amorphous Si$_3$N$_4$ with 4.3×10¹⁴ cm⁻² NH$_2$ and 4.3×10¹⁴ cm⁻² NH, reaction [C6H5O]* + MoO2Cl2 → Cl* + [C6H5O]MoO2Cl at a full inhibitor layer of phenol (bound by phenol → C6H5O* + H*; 1.7 per nm²), 1.16 nm² cell, gas at 10 Pa by transition-state theory on HSE06-D3(BJ)//r²SCAN+rVV10 (remark: not checked against measurements; its edge-sharing tetrahedra may be unusually reactive; one patch of a glass that a learned potential made; the slab has a lower form; with estimated vibrations) -> log10(k/s⁻¹) from the adsorbed state at 400 °C -2.3